First-principles data

Crystal  Symmetry  Method  Remark  Result
tetragonal InIr₂Nb₂Sb  I4̄2d  HSE06 + spin-orbit coupling  -  undoped Seebeck coefficient (600 K) -134 μV/K; undoped Seebeck coefficient (900 K) -152 μV/K
Mg3BN3  P4/mmm  HSE06 + spin-orbit coupling  -  undoped Seebeck coefficient (a, 900 K) -168 μV/K; undoped Seebeck coefficient (c, 900 K) -715 μV/K
low-temperature covellite (CuS)  -  HSE06 + spin-orbit coupling  -  undoped Seebeck coefficient (300 K) 5 μV/K; undoped Seebeck coefficient (600 K) 10 μV/K; undoped Seebeck coefficient (900 K) 16 μV/K
monoclinic Ba₂Bi₂O₂S₃  C2/m  r²SCAN + spin-orbit coupling  -  undoped Seebeck coefficient (900 K) -25 μV/K
rhombohedral Nb₃O₆Ti  R3̄  r²SCAN+U + spin-orbit coupling  The undoped crystal's own electrons and holes change the coefficient by 10 μV/K or more up to 10¹⁸ per cm³ at 600 K and up to 10²⁰ at 900 K, and the second set's often at heavier doping and lower temperature too. Those values hang on the gap, and on giving electrons and holes the same relaxation time. HSE06 gives these bands a gap of 1.36 eV  undoped Seebeck coefficient (a, 600 K) 242 μV/K; undoped Seebeck coefficient (a, 900 K) 177 μV/K; undoped Seebeck coefficient (c, 600 K) -378 μV/K; undoped Seebeck coefficient (c, 900 K) -265 μV/K
orthorhombic In₄Se₃  Pnnm  HSE06 + spin-orbit coupling  -  undoped Seebeck coefficient (c, 300 K) -804 μV/K; undoped Seebeck coefficient (c, 600 K) -415 μV/K; undoped Seebeck coefficient (c, 900 K) -304 μV/K
3C-SiC  F-43m  r²SCAN + spin-orbit coupling  -  undoped Seebeck coefficient (900 K) -363 μV/K
tetragonal AgCuF₂Se₂Sr₂  P4̄m2  r²SCAN + spin-orbit coupling  -  undoped Seebeck coefficient (a, 900 K) -444 μV/K; undoped Seebeck coefficient (c, 900 K) -888 μV/K
Cu2CdSnTe3Se  Cm  r²SCAN + spin-orbit coupling  The undoped crystal's own electrons and holes change the coefficient by 10 μV/K or more up to 10¹⁹ per cm³ at 300 K, up to 10²⁰ at 600 K and up to 10²⁰ at 900 K, and the second set's often at heavier doping and lower temperature too. Those values, of which some even have their sign reversed, hang on the gap, and on giving electrons and holes the same relaxation time. r2SCAN usually makes a gap too narrow. HSE06 gives these bands a gap of 0.51 eV  undoped Seebeck coefficient (best conducting, 300 K) -40 μV/K; undoped Seebeck coefficient (best conducting, 600 K) -48 μV/K; undoped Seebeck coefficient (best conducting, 900 K) -42 μV/K; undoped Seebeck coefficient (second, 300 K) -39 μV/K; undoped Seebeck coefficient (second, 600 K) -35 μV/K; undoped Seebeck coefficient (second, 900 K) -22 μV/K
CuAu-I ordered In₀.₅Ga₀.₅As  P4̄m2  HSE06 + spin-orbit coupling  -  undoped Seebeck coefficient (a, 300 K) -766 μV/K; undoped Seebeck coefficient (a, 600 K) -399 μV/K; undoped Seebeck coefficient (a, 900 K) -260 μV/K; undoped Seebeck coefficient (c, 300 K) -857 μV/K; undoped Seebeck coefficient (c, 600 K) -408 μV/K; undoped Seebeck coefficient (c, 900 K) -260 μV/K
cubic Ag₂Ge₃Li₃  Pn3̄m  HSE06 + spin-orbit coupling  -  undoped Seebeck coefficient (300 K) -22 μV/K; undoped Seebeck coefficient (600 K) -18 μV/K; undoped Seebeck coefficient (900 K) -17 μV/K
rhombohedral ordered Mg₀.₅Hg₀.₅S  R3m  HSE06 + spin-orbit coupling  -  undoped Seebeck coefficient (a, 900 K) -520 μV/K; undoped Seebeck coefficient (c, 900 K) -930 μV/K
monoclinic AgBaS₃Sc  P2₁/m  r²SCAN + spin-orbit coupling  The undoped crystal's own electrons and holes change the coefficient by 10 μV/K or more up to 10¹⁸ per cm³ at 900 K, and the second set's often at heavier doping and lower temperature too. Those values hang on the gap, and on giving electrons and holes the same relaxation time. r2SCAN usually makes a gap too narrow. HSE06 gives these bands a gap of 1.66 eV  undoped Seebeck coefficient (600 K) -268 μV/K; undoped Seebeck coefficient (900 K) -225 μV/K
CaLa2Te4  I-42d  r²SCAN + spin-orbit coupling  -  undoped Seebeck coefficient (600 K) 192 μV/K; undoped Seebeck coefficient (900 K) 136 μV/K
monoclinic Ba₂Cu₅S₆Y  C2/m  r²SCAN + spin-orbit coupling  The undoped crystal's own electrons and holes change the coefficient by 10 μV/K or more up to 10¹⁸ per cm³ at 900 K, and the second set's often at heavier doping and lower temperature too. Those values hang on the gap, and on giving electrons and holes the same relaxation time. r2SCAN usually makes a gap too narrow. HSE06 gives these bands a gap of 1.83 eV  undoped Seebeck coefficient (600 K) -317 μV/K; undoped Seebeck coefficient (900 K) -306 μV/K
orthorhombic ordered Hg₀.₅Cd₀.₅S  Pna2₁  HSE06 + spin-orbit coupling  -  undoped Seebeck coefficient (900 K) -549 μV/K